Relaxed structures from a DFT study of interstitial Li at the Ga core of the perfect 60° dislocation in GaP (F-43m)

They can include metastable forms and reference structures, such as a clean host or a free molecule. Learned potentials proposed many of the starting structures, and made any amorphous part.

The defect in the dipole's cell (Ga288LiP288, net moment 1 μB), relaxed in r2SCAN:
577
Lattice="18.2202 -18.9769 -0.8794 21.7806 18.9769 0.4988 0 0 15.4207" pbc="T T T"
P 23.813 -0.417 -0.228
P 22.112 -3.567 0.001
Ga 17.616 -2.766 -0.015
Ga 24.323 -2.753 0.01
P 20.063 -6.723 0.144
Ga 22.279 -5.934 0.125
P 15.467 -3.605 0.067
P 19.856 -16.207 0.189
Ga 15.508 -15.416 0.243
Ga 22.145 -15.41 0.189
P 22.299 -13.037 0.217
Ga 24.572 -12.277 0.235
Ga 17.866 -12.248 0.243
P 17.904 -9.887 0.244
P 24.621 -9.878 0.213
Ga 20.119 -9.088 0.202
P 26.88 -6.645 0.191
Ga 15.634 -5.952 0.202
P 29.175 -3.286 0.174
P 15.651 -13.058 0.301
Ga 26.875 -9.072 0.253
Ga 29.132 -5.749 0.257
P 10.66 -0.657 0.265
Ga 13.525 -9.117 0.359
P 13.469 -6.79 0.36
Ga 11.184 -2.926 0.385
P 11.329 -9.891 0.482
Ga 31.655 -2.632 0.453
Ga 9.106 -6.129 0.588
P 38.899 -0.418 0.629
Ga 34.626 0.412 0.642
P 6.883 -6.779 0.695
P 9.095 -3.841 0.707
P 32.362 -0.343 0.651
Ga 4.984 -2.746 0.842
P 35.072 2.753 0.802
Ga 33.116 6.775 0.923
P 5.523 -0.428 1.034
Ga 7.872 0.299 1.044
Ga 1.18 0.425 1.007
Ga 30.881 3.828 0.975
P 30.891 6.122 1.023
P 8.489 2.632 1.106
Ga 28.665 9.885 1.128
P 28.693 3.126 1.186
Ga 10.91 3.317 1.231
P 10.88 5.775 1.212
Ga 26.481 6.836 1.23
P 13.132 9.084 1.233
P 26.452 9.155 1.232
P 24.331 5.952 1.318
Ga 13.124 6.657 1.283
P 19.874 9.079 1.332
Ga 15.39 9.871 1.304
Ga 22.09 9.886 1.311
P 22.146 12.248 1.336
P 15.454 12.263 1.308
Ga 17.726 13.032 1.348
Ga 24.362 13.071 1.299
Ga 29.096 0.857 1.411
P 15.62 2.728 1.412
Ga 17.835 3.542 1.443
Ga 24.463 3.599 1.373
P 17.693 5.914 1.362
Ga 19.911 6.712 1.361
P 17.926 15.402 1.409
P 24.535 15.427 1.374
Ga 20.212 16.216 1.417
P 13.861 -0.511 1.496
P 22.311 2.755 1.463
Ga 16.01 0.369 1.594
P 20.519 -0.421 1.682
P 27.142 -0.317 1.695
Ga 22.685 0.408 1.672
P 18.754 -3.573 1.935
Ga 20.939 -2.768 1.9
P 25.569 -3.505 1.974
Ga 14.345 -2.81 1.976
Ga 27.815 -2.618 2.013
Ga 18.789 -15.403 2.124
Ga 21.193 -12.244 2.145
P 21.241 -9.872 2.132
Ga 23.481 -9.088 2.13
P 16.743 -6.742 2.13
P 23.445 -6.706 2.067
Ga 18.932 -5.932 2.064
Ga 25.68 -5.888 2.093
P 16.544 -16.23 2.158
P 18.952 -13.04 2.163
Ga 14.59 -12.244 2.241
P 27.996 -9.915 2.198
Ga 16.805 -9.095 2.177
P 30.265 -6.615 2.209
P 14.61 -9.903 2.271
Ga 12.371 -6.029 2.304
Ga 32.555 -5.887 2.347
P 12.255 -3.71 2.291
Ga 10.225 -9.155 2.432
P 32.716 -3.501 2.397
P 10.201 -6.851 2.489
Ga 35.065 -2.752 2.459
Ga 31.262 0.668 2.506
Ga 5.844 -5.964 2.647
P 35.592 -0.421 2.578
Ga 37.873 0.404 2.571
P 5.932 -3.627 2.745
Ga 8.144 -2.969 2.674
Ga 34.073 3.63 2.739
P 31.875 2.93 2.844
P 34.167 5.962 2.825
P 2.211 -0.396 2.929
P 8.764 -0.703 2.996
Ga 4.504 0.413 2.96
P 5.012 2.753 2.994
Ga 7.364 3.475 3.029
P 7.465 5.874 3.049
Ga 29.794 6.842 2.979
P 29.771 9.15 3.034
Ga 27.624 3.801 3.136
P 27.589 6.109 3.144
Ga 9.749 6.627 3.119
Ga 12.006 9.926 3.139
P 12.171 2.612 3.196
P 14.302 5.887 3.233
Ga 23.226 6.739 3.249
P 16.52 9.077 3.24
P 23.183 9.095 3.233
Ga 25.372 9.926 3.175
P 25.41 12.264 3.214
Ga 12.618 0.24 3.314
P 25.558 2.817 3.319
Ga 14.407 3.495 3.3
P 21.035 5.924 3.295
Ga 16.542 6.694 3.276
Ga 18.76 9.866 3.26
P 18.826 12.238 3.274
Ga 21.067 13.043 3.273
P 21.265 15.406 3.335
Ga 23.512 16.242 3.318
P 18.999 2.749 3.395
Ga 21.186 3.562 3.375
P 17.189 -0.426 3.569
P 23.854 -0.402 3.634
Ga 19.361 0.394 3.57
Ga 25.991 0.496 3.57
Ga 17.615 -2.767 3.84
P 15.467 -3.607 3.923
P 22.118 -3.561 3.856
Ga 24.331 -2.745 3.856
P 19.855 -16.206 4.044
Ga 22.144 -15.41 4.044
P 20.065 -6.721 3.999
P 26.877 -6.647 4.041
Ga 22.282 -5.929 3.979
P 29.157 -3.288 4.013
Ga 15.494 -15.418 4.092
P 22.299 -13.037 4.072
Ga 24.572 -12.277 4.089
Ga 17.862 -12.249 4.097
P 17.904 -9.888 4.099
P 24.62 -9.879 4.067
Ga 20.119 -9.087 4.057
Ga 26.874 -9.071 4.106
Ga 15.633 -5.953 4.057
Ga 29.127 -5.749 4.102
P 10.66 -0.657 4.121
P 15.646 -13.059 4.154
Ga 13.523 -9.12 4.213
P 13.468 -6.792 4.215
Ga 11.184 -2.926 4.241
P 11.327 -9.898 4.336
Ga 31.606 -2.615 4.303
Ga 9.106 -6.13 4.444
P 38.904 -0.421 4.486
P 32.174 -0.281 4.46
Ga 34.512 0.429 4.481
P 6.883 -6.78 4.551
P 9.096 -3.842 4.562
P 35.049 2.757 4.647
Ga 4.985 -2.747 4.698
Ga 30.903 3.802 4.806
Ga 33.115 6.766 4.773
P 5.524 -0.428 4.889
Ga 7.872 0.298 4.899
Ga 1.182 0.425 4.863
P 30.893 6.1 4.876
P 8.49 2.632 4.962
P 28.739 3.027 5.014
Ga 28.666 9.884 4.984
Ga 10.91 3.318 5.086
P 10.879 5.775 5.066
Ga 13.124 6.658 5.137
Ga 26.487 6.831 5.084
P 13.132 9.085 5.086
P 26.455 9.15 5.09
Ga 24.455 3.605 5.238
P 17.694 5.913 5.218
P 24.332 5.956 5.177
Ga 19.911 6.711 5.218
P 19.874 9.078 5.189
Ga 15.388 9.874 5.157
Ga 22.09 9.885 5.168
P 22.147 12.247 5.192
P 15.452 12.267 5.158
Ga 17.723 13.034 5.203
Ga 24.362 13.07 5.159
P 24.536 15.426 5.231
P 15.621 2.728 5.268
P 22.308 2.755 5.321
Ga 17.836 3.542 5.299
P 17.92 15.402 5.259
Ga 20.207 16.214 5.27
P 13.862 -0.512 5.352
P 20.523 -0.421 5.536
Ga 16.01 0.369 5.451
Ga 22.69 0.408 5.517
P 27.152 -0.336 5.55
P 18.755 -3.572 5.789
P 25.569 -3.509 5.827
Ga 14.345 -2.81 5.832
Ga 20.941 -2.768 5.753
Ga 29.051 0.882 5.809
P 23.445 -6.706 5.922
Ga 18.933 -5.931 5.918
Ga 25.68 -5.893 5.944
Ga 27.822 -2.649 5.869
P 16.534 -16.23 6.007
Ga 18.783 -15.404 5.976
P 18.949 -13.04 6.018
Ga 21.191 -12.244 5.999
P 21.241 -9.873 5.987
Ga 16.806 -9.093 6.032
Ga 23.481 -9.088 5.984
P 16.743 -6.741 5.985
Ga 14.594 -12.24 6.096
P 14.611 -9.901 6.126
P 27.996 -9.915 6.051
P 30.264 -6.613 6.058
P 12.255 -3.712 6.146
Ga 12.37 -6.031 6.159
Ga 32.553 -5.881 6.194
P 32.709 -3.49 6.234
Ga 10.226 -9.159 6.286
P 10.201 -6.855 6.344
Ga 35.059 -2.748 6.305
P 35.555 -0.411 6.397
Ga 37.852 0.406 6.407
Ga 5.844 -5.967 6.503
Ga 8.144 -2.971 6.53
Ga 31.349 0.69 6.482
P 5.932 -3.63 6.601
Ga 34.094 3.642 6.598
P 31.893 2.959 6.712
P 34.171 5.97 6.682
P 2.213 -0.395 6.783
Ga 4.505 0.414 6.815
P 5.013 2.753 6.849
Ga 29.802 6.833 6.829
P 8.764 -0.705 6.851
Ga 7.365 3.476 6.883
P 7.465 5.874 6.903
P 29.772 9.142 6.887
Ga 27.65 3.773 6.961
P 27.603 6.082 6.988
Ga 9.75 6.627 6.973
Ga 12.006 9.926 6.992
Ga 25.377 9.916 7.035
P 12.17 2.611 7.051
P 14.301 5.887 7.087
Ga 16.54 6.693 7.13
Ga 23.228 6.739 7.108
P 16.519 9.076 7.091
P 23.184 9.094 7.09
Ga 18.759 9.866 7.114
P 18.826 12.237 7.126
P 25.412 12.256 7.072
Ga 21.066 13.042 7.127
Ga 12.616 0.239 7.169
P 25.572 2.81 7.17
Ga 14.406 3.494 7.155
Ga 21.187 3.561 7.234
P 21.037 5.922 7.153
P 21.265 15.405 7.186
Ga 23.512 16.244 7.171
P 19.001 2.749 7.253
P 17.194 -0.426 7.425
Ga 19.369 0.395 7.427
Ga 25.972 0.484 7.429
P 23.845 -0.412 7.488
P 22.117 -3.564 7.71
Ga 17.616 -2.766 7.696
Ga 24.33 -2.754 7.708
Ga 22.282 -5.932 7.834
P 15.468 -3.606 7.778
P 19.853 -16.206 7.896
Ga 22.143 -15.41 7.898
P 22.298 -13.037 7.926
Ga 24.571 -12.277 7.944
P 24.62 -9.879 7.922
Ga 20.12 -9.087 7.912
P 20.065 -6.721 7.854
P 26.877 -6.648 7.896
Ga 15.633 -5.953 7.912
P 29.164 -3.295 7.873
Ga 15.502 -15.415 7.95
P 15.648 -13.057 8.011
Ga 17.864 -12.248 7.953
P 17.904 -9.887 7.955
Ga 26.874 -9.074 7.96
Ga 29.129 -5.759 7.954
P 10.659 -0.659 7.976
Ga 13.524 -9.119 8.069
P 13.468 -6.792 8.071
Ga 11.184 -2.929 8.096
P 11.327 -9.896 8.193
Ga 31.618 -2.638 8.156
Ga 9.105 -6.133 8.299
P 38.892 -0.417 8.326
Ga 34.574 0.429 8.347
P 6.883 -6.787 8.405
P 9.095 -3.845 8.418
P 32.263 -0.318 8.359
P 35.058 2.762 8.509
Ga 4.985 -2.746 8.552
Ga 33.119 6.77 8.632
P 5.526 -0.428 8.743
Ga 1.176 0.426 8.711
Ga 30.911 3.816 8.675
P 30.894 6.11 8.738
Ga 7.874 0.299 8.754
P 8.49 2.632 8.816
Ga 28.667 9.876 8.839
P 28.748 3.034 8.884
Ga 10.91 3.318 8.941
P 10.879 5.775 8.921
Ga 26.503 6.795 8.943
P 13.131 9.085 8.94
P 26.462 9.123 8.944
P 24.337 5.949 9.033
Ga 13.124 6.657 8.992
P 19.872 9.078 9.042
Ga 15.389 9.872 9.008
Ga 22.088 9.886 9.022
P 22.146 12.248 9.045
P 15.454 12.265 9.003
Ga 24.36 13.074 9.009
P 15.619 2.727 9.123
Ga 24.471 3.599 9.098
P 17.692 5.913 9.071
Ga 19.909 6.712 9.072
Ga 17.725 13.034 9.054
P 17.924 15.404 9.103
P 24.535 15.428 9.083
Ga 20.21 16.216 9.12
P 13.86 -0.513 9.206
P 22.32 2.753 9.177
Ga 17.834 3.542 9.154
Ga 16.008 0.369 9.303
P 20.533 -0.42 9.394
P 27.164 -0.335 9.413
Ga 22.703 0.407 9.384
P 18.757 -3.571 9.645
Ga 20.943 -2.767 9.61
Ga 29.077 0.885 9.615
P 25.562 -3.512 9.683
Ga 14.344 -2.811 9.687
Ga 27.808 -2.659 9.711
Ga 18.79 -15.402 9.833
P 21.242 -9.872 9.842
Ga 23.482 -9.089 9.84
P 16.744 -6.741 9.84
P 23.446 -6.706 9.778
Ga 18.933 -5.931 9.774
Ga 25.682 -5.896 9.799
P 16.542 -16.228 9.864
P 18.952 -13.039 9.873
Ga 21.193 -12.243 9.854
P 27.996 -9.916 9.907
Ga 16.806 -9.093 9.887
P 30.269 -6.616 9.912
Ga 14.594 -12.241 9.953
P 14.611 -9.901 9.982
Ga 12.37 -6.032 10.015
Ga 32.564 -5.905 10.047
P 12.254 -3.713 10.002
Ga 10.225 -9.161 10.144
P 32.737 -3.519 10.073
P 10.2 -6.856 10.2
Ga 35.084 -2.758 10.159
P 35.589 -0.42 10.261
Ga 37.879 0.407 10.267
Ga 31.408 0.705 10.312
Ga 5.843 -5.966 10.355
Ga 8.144 -2.97 10.384
P 5.931 -3.628 10.454
Ga 34.094 3.643 10.459
P 34.169 5.97 10.542
P 2.212 -0.395 10.632
P 31.887 2.969 10.586
P 8.763 -0.704 10.707
Ga 4.504 0.414 10.666
P 5.013 2.754 10.702
Ga 7.365 3.475 10.738
Ga 29.8 6.83 10.696
P 29.771 9.139 10.745
P 7.465 5.874 10.758
Ga 9.75 6.625 10.829
Ga 12.007 9.92 10.849
P 12.17 2.611 10.906
Ga 27.676 3.723 10.893
P 14.301 5.887 10.942
P 27.614 6.046 10.857
P 16.518 9.077 10.945
P 23.183 9.093 10.942
Ga 25.373 9.923 10.874
P 25.41 12.261 10.919
Ga 12.617 0.24 11.024
P 25.576 2.801 11.036
Ga 14.406 3.494 11.01
P 21.035 5.923 11.004
Ga 16.54 6.693 10.985
Ga 23.226 6.737 10.961
Ga 18.759 9.866 10.968
P 18.826 12.237 10.979
Ga 21.067 13.043 10.98
P 21.265 15.407 11.038
Ga 23.512 16.244 11.024
P 19 2.749 11.104
Ga 21.187 3.561 11.086
P 17.189 -0.427 11.276
Ga 19.361 0.394 11.277
Ga 26.01 0.484 11.327
P 23.871 -0.409 11.354
P 15.466 -3.607 11.633
P 22.119 -3.562 11.567
Ga 17.615 -2.767 11.55
Ga 24.332 -2.752 11.573
P 20.066 -6.72 11.709
Ga 22.283 -5.931 11.69
P 29.161 -3.286 11.735
P 19.858 -16.205 11.752
Ga 15.51 -15.413 11.807
Ga 22.146 -15.409 11.753
P 22.3 -13.036 11.781
Ga 24.573 -12.277 11.8
Ga 17.867 -12.247 11.808
P 17.905 -9.886 11.81
P 24.622 -9.878 11.778
Ga 20.121 -9.087 11.768
Ga 26.877 -9.076 11.817
P 26.877 -6.645 11.755
Ga 15.632 -5.954 11.767
Ga 29.138 -5.79 11.819
P 10.66 -0.658 11.831
P 15.65 -13.056 11.867
Ga 13.521 -9.123 11.925
P 13.467 -6.794 11.926
P 11.324 -9.902 12.049
Ga 11.184 -2.927 11.951
Ga 31.715 -2.696 12.018
Li 29.594 -0.697 11.968
Ga 9.106 -6.13 12.153
P 38.913 -0.42 12.182
P 32.277 -0.346 12.202
Ga 34.62 0.435 12.206
P 6.882 -6.78 12.259
P 9.095 -3.842 12.272
Ga 4.983 -2.746 12.407
P 35.063 2.768 12.368
Ga 33.11 6.761 12.494
P 5.521 -0.427 12.598
Ga 7.871 0.299 12.608
Ga 1.189 0.426 12.566
Ga 30.872 3.79 12.563
P 30.887 6.091 12.6
P 8.489 2.632 12.671
Ga 28.664 9.884 12.692
P 28.746 2.943 12.826
Ga 10.91 3.317 12.796
P 10.879 5.775 12.777
Ga 13.124 6.656 12.848
Ga 26.485 6.829 12.773
P 13.132 9.083 12.797
P 26.454 9.149 12.784
P 17.693 5.914 12.926
P 24.333 5.948 12.883
Ga 19.91 6.712 12.927
P 19.873 9.079 12.897
Ga 15.39 9.867 12.866
Ga 22.089 9.887 12.875
P 22.146 12.249 12.9
P 15.457 12.259 12.864
Ga 17.729 13.029 12.91
Ga 24.361 13.072 12.863
P 24.534 15.427 12.938
P 15.62 2.728 12.977
P 22.312 2.754 13.027
Ga 17.835 3.542 13.008
Ga 24.466 3.595 12.959
P 17.931 15.398 12.963
Ga 20.217 16.214 12.976
P 13.862 -0.511 13.061
P 20.518 -0.422 13.24
Ga 16.01 0.37 13.159
Ga 22.683 0.407 13.227
P 27.218 -0.329 13.303
P 18.754 -3.573 13.499
P 25.561 -3.515 13.545
Ga 14.345 -2.809 13.542
Ga 20.94 -2.769 13.465
P 23.445 -6.708 13.634
Ga 18.932 -5.932 13.629
Ga 27.806 -2.666 13.624
P 16.547 -16.228 13.721
Ga 18.792 -15.402 13.688
P 18.953 -13.039 13.729
Ga 21.194 -12.244 13.71
P 21.242 -9.872 13.698
Ga 16.806 -9.094 13.742
Ga 23.482 -9.089 13.696
P 16.743 -6.742 13.695
Ga 25.68 -5.897 13.663
Ga 14.595 -12.241 13.809
P 14.611 -9.901 13.837
P 27.996 -9.915 13.764
P 30.269 -6.615 13.782
Ga 12.371 -6.029 13.87
Ga 32.567 -5.906 13.909
P 12.255 -3.71 13.857
Ga 10.226 -9.154 13.998
P 32.748 -3.523 13.968
Ga 35.093 -2.759 14.02
P 10.202 -6.85 14.054
P 35.615 -0.426 14.117
Ga 37.893 0.405 14.117
Ga 29.025 0.926 14.071
Ga 5.843 -5.965 14.211
Ga 8.143 -2.97 14.24
Ga 31.446 0.655 14.202
P 5.931 -3.627 14.31
Ga 34.097 3.639 14.325
P 31.898 2.948 14.441
P 34.172 5.968 14.398
P 2.211 -0.395 14.493
Ga 4.504 0.414 14.525
Ga 29.791 6.847 14.544
P 8.763 -0.703 14.562
P 5.013 2.753 14.559
Ga 7.365 3.475 14.594
P 7.465 5.874 14.614
P 29.772 9.155 14.597
Ga 27.631 3.845 14.685
P 27.58 6.14 14.696
Ga 9.75 6.626 14.685
Ga 12.007 9.92 14.706
Ga 25.374 9.921 14.733
P 12.17 2.611 14.762
P 14.302 5.887 14.798
Ga 16.541 6.693 14.841
Ga 23.227 6.74 14.813
P 16.519 9.077 14.804
P 23.183 9.095 14.796
Ga 18.76 9.866 14.825
P 18.826 12.238 14.839
P 25.41 12.26 14.776
Ga 21.067 13.044 14.837
Ga 12.618 0.24 14.879
P 25.58 2.798 14.882
Ga 14.406 3.494 14.865
Ga 21.185 3.561 14.941
P 21.036 5.923 14.859
P 21.264 15.407 14.899
Ga 23.512 16.244 14.882
P 18.999 2.749 14.96
P 17.191 -0.426 15.133
Ga 19.365 0.395 15.134
Ga 25.949 0.447 15.164
